First-principles data

Be8ErV4 [I4/mmm]; DFT-PBE; mean atomic volume 12.3 Å³ per atom
ordered WS$_{1.25}$Se$_{0.75}$ [P3m1, trigonal], (0001) biaxial strain, ε = -3%; PBE+D3(BJ); calculated minimum vertical band gap 1.499 eV
InGaO$_3$ [R32, rhombohedral], (11-20)-plane biaxial strain: -1.5%, cell clamped out of plane; DFT-PBE; energy difference ΔE with respect to the unstrained lattice 6.861 meV/atom; mean in-plane normal stress in the tension-positive convention -6.060 GPa
TaSbO$_5$ [I4mm, tetragonal]; DFT-r2SCAN; average electron effective mass 1.00 mₑ